Formula, System, Functional, Remark, Thermochemical threshold energy at 0 K [eV]
"e + CHI2 → I + CHI+ + 2e (dissociative ionization, gas phase)", -, r2SCAN-D4//ωB97X-D3(BJ), not checked against measurements, 11.14
the gas-phase dissociative ionization e⁻ + GeF(NH2)3 → Ge(NH2)3⁺ + F + 2 e⁻, -, r2SCAN-D4//ωB97X-D3(BJ), not checked against measurements, 11.66
electron-capture-induced dissociation of vapor-phase Al(OAc) into OAc and Al⁻, -, PBE0-D3(BJ)//ωB97X-D3(BJ), not checked against measurements, 4.61
the gas-phase dissociative electron attachment e⁻ + SF → S + F⁻, -, r2SCAN-D4//ωB97X-D3(BJ), not checked against measurements, 0.43
gas-phase dissociative ionization e⁻ + SnCl4(NHMe2) → SnCl4⁺ + HNMe2 + 2 e⁻, -, ωB97M-V//ωB97X-D3(BJ), not checked against measurements, 12.11
the gas-phase dissociative electron attachment e⁻ + SiHFCl2 → SiHFCl + Cl⁻, -, CCSD(T)//ωB97X-D3(BJ), not checked against measurements, 1.36
gas-phase dissociative ionization e⁻ + Htfac → CF3C(OH)CHCO + CH3⁺ + 2 e⁻, parent molecule: trifluoroacetylacetone (enol), B2GP-PLYP-D3(BJ)//ωB97X-D3(BJ), this method's mean absolute error is over its lab check's limit, 13.54
gas-phase dissociative electron attachment e⁻ + AcOMe → CH3OCO + CH3⁻, parent molecule: methyl acetate, r2SCAN-D4//ωB97X-D3(BJ), not checked against measurements, 3.85
ionizing electron–Ir(CO)(PH3) collision producing Ir(PH3) + CO⁺ + 2e in the gas phase, -, PBE0-D3(BJ)//ωB97X-D3(BJ), not checked against measurements, 16.56
electron-induced dipolar dissociation of gaseous Sn(OAc)2 into Sn(OAc)⁺ and OAc⁻, -, B2GP-PLYP-D3(BJ)//ωB97X-D3(BJ), not checked against measurements, 7.57
the gas-phase ion-pair formation e⁻ + ZrF3(OH) → ZrF3⁺ + OH⁻ + e⁻, -, CCSD(T)//ωB97X-D3(BJ), not checked against measurements, 11.75
the gas-phase dissociative electron attachment e⁻ + SbH2(SH) → SbH(SH) + H⁻, -, CCSD(T)//ωB97X-D3(BJ), not checked against measurements, 1.94
reaction PbCl4(g) + e⁻ → PbCl3⁻(g) + Cl(g), -, ωB97M-V//ωB97X-D3(BJ), not checked against measurements, -2.22
reaction CHF3(g) + e⁻ → CF3⁻(g) + H(g), -, PBE0-D3(BJ)//ωB97X-D3(BJ), not checked against measurements, 2.82
the gas-phase dissociative ionization e⁻ + Ga(NHMe)3 → Ga(NHMe)2⁺ + NHMe + 2 e⁻, -, PBE0-D3(BJ)//ωB97X-D3(BJ), not checked against measurements, 9.68
dissociation of an isolated TiCl3Br molecule into TiCl2Br and Cl⁻ upon capture of a free electron, -, r2SCAN-D4//ωB97X-D3(BJ), not checked against measurements, 0.59